DFT results

MACE-MPA-0 (machine-learned potential) predicts that the W-Mn-Co-Ga compound WMnCoGa (#139) has a shear modulus (Hill average) of 51.06 GPa, a Young's modulus (Hill average) of 138.1 GPa, a highest zone-centre vibration of the computed cell of 225.7 cm⁻¹, a Poisson's ratio (Hill average) of 0.352, a longitudinal speed of sound in a polycrystal of 4.327 km/s and a transverse speed of sound in a polycrystal of 2.067 km/s.